DFT results

formula; symmetry; system; theory; remark; result
an isolated pair of neutral H and Ta atoms; -; lowest electronic state found, relative to the separate atoms; scalar-relativistic CCSD(T); not checked against measurements; "interaction energy (0.3 Å apart) 491.1 eV; interaction energy (0.35 Å apart) 336.1 eV; interaction energy (0.4 Å apart) 238.4 eV"
4H-SiC; P63mc; Sc on Si's site next to interstitial H, 4H polytype, charge 0, Cs symmetry, local vibrational mode: the 4th highest of 4, mostly of atoms other than the defect's H, in a phonon gap; r2SCAN meta-GGA; -; "share of the mode's kinetic energy (on a C 1.08 Å from the defect's H) 0.64; share of the mode's kinetic energy (on a nearby Sc) 0.08; share of the mode's kinetic energy (on the defect's H) 0.05"
amorphous InGaZnO4 of low density (5.53 g/cm³); -; "O atom (bonded to 2 In and 1 Zn; 2.79 Å from the defect) at interstitial H (charge -1; as H on metal; nearest metals Zn at 1.6 Å, Zn at 1.7 Å, Zn at 2.9 Å, Zn at 3.1 Å and In at 3.3 Å)"; r2SCAN meta-GGA; "not checked against measurements; a learned potential made the glass; usually not the lowest form at this charge; without the cell's charged background, about 0.2 eV higher per unit of positive charge; with the core hole its sign may differ"; "initial-state O 1s binding-energy shift (relative to its element's mean in the defect-free film) -0.41 eV; initial-state O 1s binding-energy shift (relative to the same atom without the defect) -0.24 eV"
gas-phase protolysis Rh(cod)Cp + CH3OH → Rh(CH3O)(cod) + CpH; -; cod: 1,5-cyclooctadiene; PBE0-D3(BJ)//ωB97X-D3(BJ); "the same calculation in ωB97M-V missed its lab check on activation energies; the saddle lies below the separated products"; activation enthalpy at 298 K (from separated reactants, singlet path) 103.3 kJ/mol